Simulation summary

Task: estimate the r2SCAN+rVV10 result for YbSbI6 in #5.
Answer: volume 41.2 Å³/atom